DFT results

Q: What does r2SCAN with the gap of HSE06, with independent particles give for wurtzite gallium nitride [#186]?
A: The film's extinction coefficient k at 193 nm is 0.39 and the film's refractive index n at 193 nm is 2.83.

Q: What does r2SCAN+U+rVV10 give for MgNiF6 [R-3]?
A: The energy of formation is -2.41 eV/atom.

Q: What does r2SCAN+U give for MnGe2O6 [P42/mnm]?
A: The density is 5.87 g/cm³ and the energy above competing phases is 0 meV/atom.

Task: estimate the r²SCAN result for Fe5Ni3 [Cmmm].
Answer: density 8.26 g/cm³, energy above competing phases 37 meV/atom, cohesive energy 4.71 eV/atom and states at Fermi level 0.65 per eV per atom